Compound; Space group; Case; Theory; Remark; Result
AuInSn; F-43m; -; LDA (VWN); -; "N(E) within ~0.2 eV of E_F 0.360 states/eV per atom; average v_F 10.56 10⁵ m/s"
orthorhombic IrB₂; Pmmn, no. 59; -; DFT (LDA); -; N(E) within ~0.2 eV of E_F 0.262 states/eV per atom
orthorhombic CoRh₂Zn; Cmmm, no. 65; in the IrRh₂Zn lattice; hybrid DFT (HSE06); -; "N(E) within ~0.2 eV of E_F 0.494 states/eV per atom; electron spin polarization in an energy window around E_F -47.24 %; largest single-site spin moment (m_max) 2.338 μ_B"
tetragonal AuAs; I4/mmm, no. 139; -; hybrid DFT (HSE06); -; "N(E) within ~0.2 eV of E_F 0.282 states/eV per atom; average v_F 12.51 10⁵ m/s"
Ga2Al2N3Sb; Cm; -; BLYP; -; N(E) within ~0.2 eV of E_F 0.204 states/eV per atom
tetragonal NiAu₃; P4/mmm, no. 123; biaxially strained by -4.5% in the (001) plane; r2SCAN+rVV10; -; "N(E) within ~0.2 eV of E_F 0.580 states/eV per atom; average v_F 5.479 10⁵ m/s; strain energy E_s 14.68 meV/atom; average in-plane stress (tensile positive) -3.916 GPa"
rhombohedral FeSnF₆; R3̄, no. 148; -; MS-PBEl; doubtful: the run may have ended in a false, metastable or unconverged electronic or spin state; "N(E) within ~0.2 eV of E_F 0.633 states/eV per atom; electron spin polarization in an energy window around E_F -99.80 %"
tetragonal YZrTe; P4/nmm, no. 129; in the ScZrTe lattice; HISS; -; N(E) within ~0.2 eV of E_F 0.429 states/eV per atom
tetragonal BaN₂; I4/mmm, no. 139; in the SrN₂ lattice; hybrid DFT (HSE06); -; "N(E) within ~0.2 eV of E_F 0.368 states/eV per atom; average v_F 8.091 10⁵ m/s"
tetragonal VAl₂F₄; I4/mmm, no. 139; in the VTl₂F₄ lattice; DFT-PBEsol; -; "N(E) within ~0.2 eV of E_F 0.599 states/eV per atom; electron spin polarization in an energy window around E_F 75.73 %; largest single-site spin moment (m_max) 1.716 μ_B"
Pd3In; Pmm2; on the lattice of Pd3Ag; DFT-PBEsol; -; "N(E) within ~0.2 eV of E_F 0.591 states/eV per atom; average v_F 4.527 10⁵ m/s; polarization-averaged intraband plasma energy 4.975 eV; ρ_0λ averaged over transport directions 10.75 10⁻¹⁶ Ω m²"
orthorhombic OsOBr₂; Immm, no. 71; in the OsOCl₂ lattice; r2SCAN+D3(BJ); -; "N(E) within ~0.2 eV of E_F 0.226 states/eV per atom; average v_F 7.904 10⁵ m/s"
VFeBi; P63/mmc; -; hybrid DFT (HSE06); doubtful: the cell isn't fully relaxed; "N(E) within ~0.2 eV of E_F 0.201 states/eV per atom; electron spin polarization in an energy window around E_F -52.71 %; largest single-site spin moment (m_max) 3.237 μ_B"
hexagonal LaPt₄Pd; P6̄m2, no. 187; -; AM05+SOC; -; N(E) within ~0.2 eV of E_F 0.736 states/eV per atom
hexagonal Ta₂BP; P6₃/mmc, no. 194; -; AM05; -; N(E) within ~0.2 eV of E_F 0.223 states/eV per atom
rhombohedral GdAuSTe; R3̄m, no. 166; -; r2SCAN+D3(BJ); -; "N(E) within ~0.2 eV of E_F 0.009 states/eV per atom; largest single-site spin moment (m_max) 7.019 μ_B"